yttrium silver aluminum oxide Y2AgAlO5 (space group P-6m2), (11-20) slab
functional: DFT (r2SCAN)
ionization potential: 4.7 eV

RbDy2CuS4 (space group Cmcm), (130) surface, another cut
functional: r2SCAN+rVV10
surface energy: 0.8 J/m2